crystal; symmetry; system; functional; result
MgTl2Se4; R-3m; lattice fixed to that of MgIn2Se4; r2SCAN+rVV10; calculated min. direct gap 0.239 eV
Cs2AgAuTiS4; C222; -; HSE06 hybrid DFT; calculated min. direct gap 2.844 eV
Ba2SrCaAu; P4/mmm; -; r2SCAN+SOC; volume per atom 49.6 A^3/atom
Ge3Sn6C; R3m; -; vdW-DF; density of electronic states g(E) within roughly 0.2 eV on either side of the Fermi level 0.131 states/eV per atom
oxygen; P4_2/mnm; 1.5 GPa; r2SCAN+D3(BJ)-ATM; maximum site-projected spin moment 0.658 μ_B
InGa3P2Sb2; P3m1; (0001) in-plane biaxial strain of -1.5%; optB88-vdW; density of electronic states g(E) within roughly 0.2 eV on either side of the Fermi level 0.047 states/eV per atom
Hf3TaAs; Pm-3m; -; GGA-PBEsol; compression modulus 128 GPa
Mg3Ga2O6; R3m; -; PET-MAD-S 1.6 (machine-learned potential); "stiffness matrix element C44 53.91 GPa; polycrystalline Poisson's ratio ν (Hill average) 0.353; polycrystalline longitudinal elastic wave velocity v_l 7.303 km s⁻¹; speed of sound (shear waves, polycrystal) 3.480 km s⁻¹; elastic-constant Debye temperature T_D 523.0 K"